Computed values

r2SCAN run on silver zinc fluoride Ag3ZnF6 [P2_1/c] finished: average volume per atom = 13.6 Å³ per atom
r2SCAN run on Ti35Sn [P-6m2] finished: net spin moment = 0.00 Bohr magnetons per atom
r2SCAN run on DyAgO2 [R-3m] finished: G = 31 GPa, E = 85 GPa
a learned potential, harmonic, on a structure that the potential relaxed and DFT didn't run on gallium tin oxide Ga2SnO4 [Ama2] finished: minimum optical mode frequency at Γ from a machine-learning force field (MLFF, imaginary modes negative) = 48 cm⁻¹, MLIP highest zone-center phonon frequency without the non-analytical correction = 817 cm⁻¹, lowest cell-doubling zone-boundary phonon frequency (MLIP, imaginary modes shown as negative) = 36 cm⁻¹, most negative phonon frequency (MLIP, 0 if no imaginary modes) = 0 cm⁻¹, highest phonon frequency from a machine-learned interatomic potential = 841 cm⁻¹, average phonon frequency from a machine-learning interatomic potential = 352 cm⁻¹
r2SCAN run on barium copper hafnium selenide Ba2Cu2HfSe5 [C2/m] finished: G = 27 GPa, E = 68 GPa
a learned potential (on structures that it relaxed and DFT didn't) run on ScTiSb [P4/nmm], ion: Ti, by: vacancy, directions: 1 finished: activation energy for titanium migration by the vacancy mechanism along the most favourable path, from a machine-learned interatomic potential = 1.05 eV
r2SCAN run on intermetallic LiCo2Ni5 [Fmm2] finished: average volume per atom = 10.6 Å³ per atom
r2SCAN+rVV10 run on W5Mo3 [P4/mmm] finished: B_0 = 310 GPa
HSE06 run on ordered SrZr0.75Ti0.25O3 [P2_1] finished: net spin moment = 0.00 Bohr magnetons per atom
r2SCAN run on Ti8O2N3 [C2/m], (221) surface plane finished: work function φ = 3.20 eV
DD-r2SCANH with spin-orbit coupling run on tetragonal SnZnNa2S4 finished: calculated band gap = 3.97 eV [measured: band gap = 3.1 eV (tetragonal)]
r2SCAN+rVV10 run on Zr5TaSi4 [P4/m], (120) surface finished: E_surf = 2.56 J/m2
r2SCAN run on vanadium molybdenum arsenide VMoAs2 [Pmc2_1] finished: formation energy per atom = -0.45 eV/atom
the study of adsorption in HSE06 (starting from r2SCAN+rVV10's structures) run on calcium aluminum antimonide Ca5Al2Sb6 [Pbam], (110) surface plane, slab: large finished: adsorption energy E_ads of H at the HSE06 level = -0.41 eV
r2SCAN run on intermetallic Mg2In5 [C2/c] finished: average volume per atom = 24.5 Å³ per atom
r2SCAN run on aluminum silicide Al5Si [Cmmm] finished: average volume per atom = 15.5 Å³ per atom
r2SCAN run on lanthanum bismuth oxide La3BiO7 [Cmcm] finished: B_0 = 135 GPa
r2SCAN run on W2Mo3Si3 [Ibam] finished: ΔE for the lowest-energy site swap of two unlike atoms = -0.04 eV
r2SCAN run on Fe7Ir [Im-3m], (310) surface finished: E_surf = 2.59 J/m2
r2SCAN+rVV10 run on AgCu2PTe4 [I-42m] finished: B_0 = 58 GPa
r2SCAN run on ordered AgBSe0.5S1.5 [C2] finished: density = 5.10 g/cm^3, formation energy with respect to competing phases = 81 meV per atom, cohesion energy = 3.95 eV/atom
r2SCAN run on intermetallic SrAg6Sn2 [P4/mmm] finished: average volume per atom = 22.1 Å³ per atom
r2SCAN+U+rVV10 run on MnTiSe4 [P2/m] finished: sliding energy barrier = 2.26 meV Å⁻², energy barrier for interlayer sliding at the more resistant gap if two exist = 2.26 meV Å⁻²
r2SCAN run on intermetallic Ti3NbAl2 [P-3m1] finished: density = 4.86 g/cm^3, formation energy with respect to competing phases = 1 meV per atom, cohesion energy = 4.96 eV/atom, density of states at the Fermi level = 0.99 per eV per atom